{"formula": "amorphous In-Ga-Zn oxide (In:Ga:Zn = 1:1:2)", "case": "Zn atom (bonded to 3 O; to 4 O without the defect; 1.65 Å from the defect) at an O vacancy (charge 0; the missing O was bonded to 1 Ga and 2 Zn; nearest metals Ga at 1.5 Å, Zn at 1.6 Å, Zn at 1.7 Å, Zn at 3.2 Å and Ga at 3.3 Å)", "xc": "HSE06 on r2SCAN geometries", "remark": "such values missed their lab check; a learned potential made the glass", "C_Q(⁶⁷Zn) [MHz]": 17.8}
{"formula": "amorphous InGaZnO4 (cooled at 3 K/ps)", "case": "Zn atom (bonded to 4 O; 3.15 Å from the defect) at interstitial H (charge -1; as a hydroxyl; nearest metals Ga at 2.4 Å, Zn at 2.5 Å, Zn at 2.6 Å, In at 2.7 Å and In at 2.8 Å)", "xc": "HSE06 on r2SCAN geometries", "remark": "such values missed their lab check; a learned potential made the glass; metals trap two of the electrons, and in HSE06 such forms are almost never as stable as charge +1; includes a lasting rearrangement of the glass", "C_Q(⁶⁷Zn) [MHz]": -22.2}
{"formula": "In-Ga-Zn oxide (amorphous, 1:1:4 metal atomic ratio)", "case": "Zn atom (bonded to 4 O at 1.89 to 2.02 Å), defect-free, melt-quenched sample 1", "xc": "LAK on r2SCAN geometries", "remark": "such values missed their lab check; a learned potential made the glass", "C_Q(⁶⁷Zn) [MHz]": -17.5}
{"formula": "In-Ga-Zn oxide (amorphous, 2:1:3 metal atomic ratio)", "case": "Zn atom (bonded to 4 O at 1.96 to 1.98 Å), defect-free, melt-quenched sample 1", "xc": "r2SCAN", "remark": "such values missed their lab check; a learned potential made the glass", "C_Q(⁶⁷Zn) [MHz]": 33.2, "quadrupolar asymmetry parameter η_Q": 0.09}